Simulation summary

PBEsol predicts that B2 RuAl (space group Pm-3m) (remark: doubtful) has a mean Fermi speed of 5.633 10⁵ m/s. r2SCAN gives HfN (space group F-43m) (remark: doubtful) a mean Fermi speed of 7.944 10⁵ m/s.